Sc2Ni11AuIn2 (I4/mmm) | DFT (r2SCAN) | net magnetic moment μ 0.12 μ_B/atom